Calculated properties

1. tungsten (Im-3m), diffusion of interstitial I: r2SCAN meta-GGA (remark: not checked against measurements; the small cell strains the interstitial, raising its energy; the small cell strains the saddle, raising its energy) migration barrier for 3D diffusion without ZPE correction 0.42 eV, activation barrier for 3D migration including zero-point vibrational energy 0.40 eV
2. ditantalum nitride (P-31m), diffusion of interstitial H: r²SCAN+rVV10 on rescaled r²SCAN geometries (remark: not checked against measurements; reaching this path from the most stable site may cost more) migration barrier for 3D diffusion without ZPE correction 0.86 eV, Em for 3D diffusion (incl. r2SCAN ZPE) 0.96 eV
3. Rh (Fm-3m), F migration by the interstitial mechanism: RPBE on rescaled r²SCAN geometries (remark: not checked against measurements) migration barrier for 3D diffusion without ZPE correction 0.81 eV, Em for 3D diffusion (incl. r2SCAN ZPE) 0.76 eV
4. IrAl (Pm-3m), S migration by the interstitial mechanism: r²SCAN+rVV10 on rescaled r²SCAN geometries (remark: not checked against measurements; the real crystal is probably full of vacancies, unlike this ideal one; the small cell strains the interstitial, raising its energy; the small cell strains the saddle, raising its energy) migration barrier for 3D diffusion without ZPE correction 0.78 eV, Em for 3D diffusion (incl. r2SCAN ZPE) 0.77 eV
5. titanium nitride (Fm-3m), diffusion of interstitial S, stable configuration: substitutional S on the N sublattice plus the ejected N atom: r²SCAN+rVV10 on rescaled r²SCAN geometries (remark: not checked against measurements; the small cell strains the interstitial, raising its energy; the small cell strains the saddle, raising its energy) migration barrier for 3D diffusion without ZPE correction 2.96 eV, Em for 3D diffusion (incl. r2SCAN ZPE) 2.94 eV
6. tungsten mononitride (Pm-3m), diffusion of interstitial H: RPBE on rescaled r²SCAN geometries (remark: not checked against measurements) migration barrier for 3D diffusion without ZPE correction 1.70 eV, Em for 3D diffusion (incl. r2SCAN ZPE) 1.65 eV
7. platinum dialuminide (Fm-3m), diffusion of interstitial Cl: r²SCAN+rVV10 on rescaled r²SCAN geometries (remark: not checked against measurements; a lower, broken-up form of the interstitial isn't counted; an unconverged hop may be higher; the barrier differs much at the rougher settings that chose the path) migration barrier for 3D diffusion without ZPE correction 0.38 eV, Em for 3D diffusion (incl. r2SCAN ZPE) 0.38 eV
8. NiSi (Pnma), B migration by the interstitial mechanism: RPBE on rescaled r²SCAN geometries (remark: not checked against measurements; a lower path may have been missed) migration barrier for 3D diffusion without ZPE correction 1.31 eV, Em for 3D diffusion (incl. r2SCAN ZPE) 1.32 eV
9. TiAl (P4/mmm), S migration by the interstitial mechanism: r2SCAN meta-GGA (remark: not checked against measurements; run without spin, though r2SCAN would give the crystal moments) migration barrier for 3D diffusion without ZPE correction 2.00 eV, activation barrier for 3D migration including zero-point vibrational energy 1.97 eV
10. copper dialuminide (I4/mcm), diffusion of interstitial P: r²SCAN+rVV10 on rescaled r²SCAN geometries (remark: not checked against measurements) migration barrier for 3D diffusion without ZPE correction 1.56 eV, Em for 3D diffusion (incl. r2SCAN ZPE) 1.54 eV
11. molybdenum (Im-3m), diffusion of interstitial P: PBEsol on rescaled r²SCAN geometries (remark: not checked against measurements; the barrier differs much at the rougher settings that chose the path) migration barrier for 3D diffusion without ZPE correction 0.26 eV, Em for 3D diffusion (incl. r2SCAN ZPE) 0.23 eV
12. cobalt aluminide (Pm-3m), diffusion of interstitial C: r²SCAN+rVV10 on rescaled r²SCAN geometries (remark: not checked against measurements; run without spin, though r2SCAN would give the crystal moments) migration barrier for 3D diffusion without ZPE correction 0.69 eV, Em for 3D diffusion (incl. r2SCAN ZPE) 0.66 eV